| compound | space group | system | functional | result |
|---|---|---|---|---|
| PtIn$_5$ | #69 | Zn substituting for In (site 2 of 3), on 1 of 20 sublattice sites | AM05 | density of states within about 0.4 eV of the Fermi energy 0.272 states/eV per atom |
| Ba$_3$LaSn$_2$O$_9$ | #164 | neutral O vacancy (6-fold site), 30 atoms per supercell | DFT (PBEsol) | density of states within about 0.4 eV of the Fermi energy 0.001 states/eV per atom |
| Cu$_6$InO$_8$ | #225 | - | HSE12 | density of states within about 0.4 eV of the Fermi energy 0.306 states/eV per atom; polycrystalline shear modulus in the Voigt-Reuss-Hill approximation 41.28 GPa; Young's modulus E in the Hill approximation 113.6 GPa; elastic stiffness constant C$_{11}$ 210.4 GPa; elastic stiffness constant C$_{12}$ 123.2 GPa; elastic stiffness constant C$_{44}$ 39.84 GPa |
| Y8GeAs4S3 | R-3m | - | HSE06 hybrid DFT | density of states within about 0.4 eV of the Fermi energy 0.197 states/eV per atom |